Calculated properties

the aqueous-phase reaction Pb(C₆H₆O₇)(H₂O)₅ → Pb(C₆H₅O₇)(H₂O)₂⁻ + 3 H₂O + H⁺ (ligand, in any protonation state: citrate) was studied in ωB97M-V/SMD//B3LYP-D4 with no outer waters and a literature proton hydration energy (remark: this method missed its lab check; the method's mean absolute error on like measurements is 4.1 log units), where its pKa value at 25 °C equals -2.0 and its ΔG° of reaction at 25 °C equals -11.3 kJ/mol.
Within harmonic transition-state theory on r2SCAN+rVV10//rev-vdW-DF2, the reaction W(cyclo[CCHCHCHCHCH])* → W* + cyclo[CCHCHCHCHCH]* on Si-terminated tetragonal WSi2(112) precovered with 14.5 Si per nm² (1.24 nm² cell) (remark: the same calculation in rev-vdW-DF2 missed its lab check on clean surfaces' barriers; an adsorbed state may be short-lived; the surface itself rearranges; the layer rearranges into a lower form than its reference; the search may have missed a lower arrangement of the layer) is found to have a log10 of the reverse reaction rate per site in s⁻¹ at unit coverages and 300 °C of 3.5.